Computed values

Q: What does DFT (PBEsol) give for diffusion of the pair of substitutional Mg and a vacancy on Al sites along the Σ5 (310)[001] symmetric tilt grain boundary in L12 Al3Sc (remark: not checked against measurements)?
A: The segregation energy from the same defect in bulk Al3Sc (negative if bound) is -1.35 eV.

Q: What does DFT (PBEsol) give for diffusion of the interstitial B along the coincidence interface of Al3Sc(111) with O-terminated α-quartz SiO2(0001) (matched at 3:4 surface cells, rotated by 30°, SiO2 strained by 1.7% and 1.7%) (remark: the same calculation in r2SCAN missed its lab check; an idealized interface; some host atoms leave their sites in the lowest form; depends on the coverage, as the displaced atoms near their own image; a lower structure may exist)?
A: The segregation energy from the same defect in bulk Al3Sc (negative if bound) is -1.83 eV.